At the PET-OMat-S (machine-learned potential) level, the aluminum gallium nitride AlGa3N4 (P-43m, #215) shows a volume per atom of 11.5 Å^3/atom.
At the LDA level, the copper zinc oxide Cu3ZnO4 (Pmmm, #47) shows a volume per atom of 9.1 Å^3/atom.